compound & system & functional & remark & result \\
\hline
dissociation of adsorbed NO into N* and O* on Ir(111) at an O precoverage of 9.7 nm⁻² & A = 1.03 nm² & optB88-vdW//rev-vdW-DF2 & the same calculation in rev-vdW-DF2 missed its lab check on clean surfaces' barriers; the layer rearranges into a higher form than its reference, and a lower one may exist; the barrier may be too high, as the path starts above the reactants' lowest state; the search may have missed a lower arrangement of the layer & ETS − EIS, with the adsorbed reactant as initial state 2.25 eV; activation barrier for the back reaction starting from separately adsorbed products 1.26 eV \\
the reaction SiHOC(CF3)(CHC(CF3)(O))* → SiOC(CF3)(CHC(CF3)(O))* + H* on Ru(0001) & - & optB88-vdW//rev-vdW-DF2 & the same calculation in rev-vdW-DF2 missed its lab check & ETS − EIS, with the adsorbed reactant as initial state 0.17 eV \\
the reaction CH2CH* → CH2C* + H* on Si-terminated C54-TiSi2(111) & - & optB88-vdW//rev-vdW-DF2 & the same calculation in rev-vdW-DF2 missed its lab check & ETS − EIS, with the adsorbed reactant as initial state 1.21 eV \\
Al(CH₃CH(CH₂)CH₃)Cl* and Cl* formation from Al(CH₃CH(CH₂)CH₃)Cl₂* on the IrAl(110) surface terminated by aluminum and iridium & - & optB88-vdW//rev-vdW-DF2 & the same calculation in rev-vdW-DF2 missed its lab check; the saddle has no imaginary mode on a rigid slab & ETS − EIS, with the adsorbed reactant as initial state 0.38 eV; apparent activation energy relative to the gas-phase reactant -1.83 eV \\
the reaction MoO2Br2* → MoOBr2* + O* on Mo(110) precovered with 6.2 O per nm² & 1.12 nm² cell & r²SCAN+rVV10//rev-vdW-DF2 & the same calculation in rev-vdW-DF2 missed its lab check on clean surfaces' barriers; the layer rearranges into a higher form than its reference, and a lower one may exist; it may split as it lands & ETS − EIS, with the adsorbed reactant as initial state 0.59 eV \\
CH₃CHCH_ads → CH₂CHCH_ads + H_ads on silicon-terminated tetragonal MoSi₂(112) & - & optB88-vdW//rev-vdW-DF2 & the same calculation in rev-vdW-DF2 missed its lab check & ETS − EIS, with the adsorbed reactant as initial state 0.73 eV \\
CF₂O(a) → CFO(a) + F(a) on the Rh(211) facet & - & RPBE//rev-vdW-DF2 & - & ETS − EIS, with the adsorbed reactant as initial state 0.16 eV; apparent activation energy relative to the gas-phase reactant 0.12 eV \\
B2* dissociation into 2 B* on the Ni/Si-terminated NiSi(111) surface & - & RPBE//rev-vdW-DF2 & the saddle has no imaginary mode on a rigid slab; the barrier may be too low, as DFT didn't follow the whole path & ETS − EIS, with the adsorbed reactant as initial state 0.46 eV \\
decomposition of surface-bound C₂H₆ to 2 surface-bound CH₃ fragments on the Ni(111) facet & - & r²SCAN+rVV10//rev-vdW-DF2 & the same calculation in rev-vdW-DF2 missed its lab check & ETS − EIS, with the adsorbed reactant as initial state 2.25 eV; apparent activation energy relative to the gas-phase reactant 1.95 eV \\
the reaction Ru(tmm)(CO)3* → Ru(CO)3* + tmm* on Ru/Si-terminated CsCl-type RuSi(110) & tmm: trimethylenemethane & RPBE//rev-vdW-DF2 & the saddle is mainly another motion than the bond's breaking; the reactant is unbound in this method, so this means little & ETS − EIS, with the adsorbed reactant as initial state 2.22 eV \\
cleavage of hydrogen from surface-bound CH₃NHCH₂, with CH₃NHCH and H both staying adsorbed, on CoSi₂(111) terminated by silicon & - & optB88-vdW//rev-vdW-DF2 & the same calculation in rev-vdW-DF2 missed its lab check & ETS − EIS, with the adsorbed reactant as initial state 0.58 eV \\
reaction Mo((CH3)3CN)2(N(CH3)2)N* → Mo((CH3)3CN)2(N(CH3)2)* + N* on Mo/N-terminated β-Mo2N(001) & - & RPBE//rev-vdW-DF2 & the program warned about an electronic state & ETS − EIS, with the adsorbed reactant as initial state 0.82 eV \\
bond-breaking step that turns adsorbed COH into adsorbed CO plus hydrogen adatom on Co/Si-terminated CoSi(100) & - & r²SCAN+rVV10//rev-vdW-DF2 & the same calculation in rev-vdW-DF2 missed its lab check; the saddle has no imaginary mode on a rigid slab; the saddle is mainly another motion than the bond's breaking; the slab's lower magnetic state isn't used & ETS − EIS, with the adsorbed reactant as initial state 0.23 eV \\
dissociation of adsorbed cyclo[CH₂CH₂CHCHCH] into adsorbed CpH and H on the Hf/N-terminated HfN(100) surface & - & rev-vdW-DF2 & this method missed its lab check; the program warned about an electronic state & ETS − EIS, with the adsorbed reactant as initial state 1.14 eV \\
the reaction Al(CH3CH(CH2)CH3)Br2* → Al(CH3CH(CH2)CH3)Br* + Br* on Al-terminated Al3Ta(110) & - & rev-vdW-DF2 & this method missed its lab check; the top lies below the separated reactants or products & ETS − EIS, with the adsorbed reactant as initial state 0.35 eV; apparent activation energy relative to the gas-phase reactant -1.89 eV \\
cleavage of oxygen from surface-bound CH₃C(O)CHC(CH₂)O, with CH₃C(O)CHCCH₂ and O both staying adsorbed, on NiSi₂(111) terminated by silicon & - & rev-vdW-DF2 & this method missed its lab check; the surface itself rearranges & ETS − EIS, with the adsorbed reactant as initial state 0.63 eV \\